Computed values

Crystal; Space group; System; Method; Remark; Result
NaBa14GdNi16O32; Pm; -; r²SCAN+U; the magnetic order is undecided; "site magnetic moment (max.) 6.86 Bohr magnetons; volume magnetization μ_0M 0.08 T; ferromagnetic stabilization energy relative to the lowest competing magnetic order 0.0 meV per magnetic atom"
Nb2MoO3; P4/mmm; -; PBEsol; -; bulk modulus B_0 278 GPa
Na2LaNdTe4; Cm; (31-1) surface; r2SCAN; -; specific surface energy 0.33 J/m2
HfTe2; R-3m; -; r²SCAN+rVV10; -; average volume per atom 31.8 Å³/atom
Li2PaI6; P-31c; (10-10) surface, slab: large; the study of adsorption in HSE06+D4 (starting from r²SCAN+rVV10's structures); -; CO adsorption energy (HSE06+D4) -0.37 eV
BaLa2O4; R-3m; -; r²SCAN+U; -; bulk modulus B_0 106 GPa
Y6WO12; R-3; -; G0W0@r²SCAN (with r²SCAN's spin-orbit coupling added); -; "computed minimum direct band gap (G0W0+SOC) 5.15 eV; computed difference between the direct and fundamental band gaps (G0W0+SOC) 0.05 eV"
LaW2O7; I4/mmm; -; r2SCAN; -; computed electronic band gap 0.00 eV
Ba2CaB2N4; Cmmm; -; HSE06; -; computed electronic band gap 2.81 eV
K3WS4; Pnma; -; r2SCAN; -; formation energy -1.17 eV per atom
CaIn2Se4; Cccm; -; HSE06+D3; -; computed electronic band gap 2.43 eV
Ba7Sr6Hg(O2)14; P1; -; r2SCAN; -; magnetic moment 0.00 Bohr magnetons per atom